DFT results

When a (11-20)-oriented surface of HgCd3S2Te2 (P3m1) (8.7 Å thin film) is calculated with r2SCAN, the ionization potential is 5.7 eV.
When a (100)-oriented surface of Y2Be2SiO7 (P-421m) (10.9 Å thin film) is calculated with r2SCAN, the ionization potential is 6.0 eV.
We ran PBEsol on a (110)-oriented surface of Hg2MgSSe2 (Cmc21) (12.6 Å thin film) and found that its ionization potential is 5.7 eV.
When a (100)-oriented surface of zircon-type CrPrO4 (3.6 Å thin film) is calculated with r2SCAN, the ionization potential is 4.6 eV.